Mg on In's site next to interstitial F in bixbyite In2O3 (space group Ia-3) (charge -1, spin 1/2, on the In site with 6 O at a mean 2.18 Å, about C1 symmetry, nucleus: F with 2 In at 2.13 to 2.16 Å and 1 O at 2.33 Å, part of the defect, 2.33 Å from the atom with the most spin) was studied in HSE (remark: a lower, rearranged state exists; in a test radical the isotropic part was over 25% off the all-electron value), where its Fermi contact hyperfine constant for ¹⁹F equals 110 MHz and its anisotropic ¹⁹F hyperfine constant b (A∥ = a + 2b) equals 102 MHz. A defect pair of Zr-site Ti and O-site F in baddeleyite (O2Zr) (charge -1, spin 1, on the O site with 3 Zr at a mean 2.09 Å, about C1 symmetry, nucleus: F with 2 Zr at 2.15 to 2.26 Å and 1 Ti at 2.20 Å, part of the defect, 2.2 Å from the atom with the most spin) was studied in DD-PBE0 on HSE06 geometries, where its Fermi contact hyperfine constant for ¹⁹F equals 20.9 MHz, its anisotropic ¹⁹F hyperfine constant b (A∥ = a + 2b) equals -3.72 MHz and its spin density integrated over the atom's Voronoi cell equals 0.022 electrons. A defect pair of O-site F and Hf-site Al in ordered Hf0.5Zr0.5O2 (space group Pc) (polar orthorhombic phase, Hf and Zr in alternate (001) planes, charge -1, spin 1/2, on the O site with 2 Hf and 1 Zr at a mean 2.11 Å, about C1 symmetry, nucleus: F with 1 Al at 1.93 Å, 1 Hf at 2.40 Å and 1 Zr at 2.56 Å, part of the defect, 2.56 Å from the atom with the most spin) was studied in DD-PBE0 on HSE06 geometries, where its Fermi contact hyperfine constant for ¹⁹F equals 54.3 MHz, its anisotropic ¹⁹F hyperfine constant b (A∥ = a + 2b) equals 4.71 MHz and its spin density integrated over the atom's Voronoi cell equals 0.010 electrons. A defect pair of Y-site Hf and O-site F in cubic O3Y2 (charge -1, spin 1/2, on the Y site with 6 O at a mean 2.28 Å, about C1 symmetry, nucleus: F with 3 Y at 2.26 to 2.38 Å, part of the defect, 2.32 Å from the atom with the most spin) was studied in DD-PBE0 on HSE06 geometries, where its Fermi contact hyperfine constant for ¹⁹F equals 9.61 MHz, its anisotropic ¹⁹F hyperfine constant b (A∥ = a + 2b) equals 1.98 MHz and its spin density integrated over the atom's Voronoi cell equals 0.004 electrons. Within HSE, F on O's site next to Ga on Sn's site in rutile SnO2 (space group P42/mnm) (charge +1, spin 1/2, about Cs symmetry, nucleus: F with 2 Sn at 2.14 to 2.15 Å and 1 Ga at 2.36 Å, part of the defect, 3.17 Å from the atom with the most spin) (remark: in a test radical the isotropic part was over 25% off the all-electron value) is found to have a Fermi contact hyperfine constant for ¹⁹F of -4.06 MHz and an anisotropic ¹⁹F hyperfine constant b (A∥ = a + 2b) of 1.28 MHz. F on O's site next to F on O's site in theta-Al2O3 (space group C2/m) (charge +1, spin 1/2, on the O site with 3 Al at a mean 1.83 Å and the O site with 3 Al at a mean 1.79 Å, about C1 symmetry, nucleus: F with 3 Al at 1.84 to 1.98 Å, part of the defect, 1.9 Å from the atom with the most spin) was studied in PBEsol on HSE06 geometries (remark: this charge is never the stable one; in a test radical the isotropic part was over 25% off the all-electron value), where its Fermi contact hyperfine constant for ¹⁹F equals 1592 MHz and its anisotropic ¹⁹F hyperfine constant b (A∥ = a + 2b) equals 112 MHz. Within PBEsol on HSE06 geometries, a defect pair of Zr-site La and O-site F in O4SiZr (space group I41/amd) (charge +1, spin 1/2, about C1 symmetry, nucleus: F with 1 Si at 1.65 Å, 1 La at 2.41 Å and 1 Zr at 2.48 Å, part of the defect, 5.44 Å from the atom with the most spin) (remark: the defect's images may have set the spin's place; in a test radical the isotropic part was over 25% off the all-electron value) is found to have a Fermi contact hyperfine constant for ¹⁹F of -0.23 MHz and an anisotropic ¹⁹F hyperfine constant b (A∥ = a + 2b) of 0.37 MHz. Within PBEsol on HSE06 geometries, F on O's site next to Ti on Mg's site in MgO (space group Fm-3m) (charge +1, spin 1, about C4v symmetry, nucleus: F with 5 Mg at 2.10 to 2.22 Å and 1 Ti at 2.24 Å, part of the defect, 2.24 Å from the atom with the most spin) (remark: in a test radical the isotropic part was over 25% off the all-electron value) is found to have a Fermi contact hyperfine constant for ¹⁹F of -1.25 MHz and an anisotropic ¹⁹F hyperfine constant b (A∥ = a + 2b) of -12.2 MHz. A defect pair of C-site P and C-site F in 4H-CSi (4H polytype, charge +1, spin 1/2, on the quasi-cubic site of C and the quasi-cubic site of C, about C1 symmetry, nucleus: F with 1 Si at 1.63 Å, part of the defect, 2.23 Å from the atom with the most spin) was studied in DD-PBE0 on HSE06 geometries, where its Fermi contact hyperfine constant for ¹⁹F equals 506 MHz, its anisotropic ¹⁹F hyperfine constant b (A∥ = a + 2b) equals 49.2 MHz and its spin density integrated over the atom's Voronoi cell equals 0.060 electrons. Within PBEsol on HSE06 geometries, Ba on Hf's site next to F on O's site in monoclinic HfO2 (space group P21/c) (charge 0, spin 1/2, on the O site with 3 Hf at a mean 2.08 Å, about C1 symmetry, nucleus: F with 2 Hf at 2.06 to 2.19 Å and 1 Ba at 2.40 Å, part of the defect, 4.95 Å from the atom with the most spin) (remark: this charge is never the stable one; in a test radical the isotropic part was over 25% off the all-electron value) is found to have a Fermi contact hyperfine constant for ¹⁹F of 0.08 MHz and an anisotropic ¹⁹F hyperfine constant b (A∥ = a + 2b) of 1.07 MHz. F on O's site next to Mg on Ga's site in beta-Ga2O3 (space group C2/m) (charge +1, spin 1/2, on the O site with 3 Ga at a mean 1.91 Å and the Ga site with 6 O at a mean 2.00 Å, about C1 symmetry, nucleus: F with 1 Ga at 1.90 Å and 1 Mg at 2.11 Å, part of the defect, 3.1 Å from the atom with the most spin) was studied in HSE (remark: in a test radical the isotropic part was over 25% off the all-electron value), where its Fermi contact hyperfine constant for ¹⁹F equals -3.33 MHz and its anisotropic ¹⁹F hyperfine constant b (A∥ = a + 2b) equals 1.57 MHz.